DFT results

Within TASK, V_C near the SiO$_{2}$/4H-SiC(1$\bar{1}$00) interface (0.2 Å from interface 2 inside the 4H-SiC, coordinated by 1 O and 3 Si) (remark: one site in one model; shallow levels aren't counted; the defect moves or rebonds away from this site; includes a wider rearrangement of the stack) is found to have a charge state of lowest formation energy for E$_{F}$ from E$_{v}$ to E$_{c}$ of 4H-SiC of 0.00 e.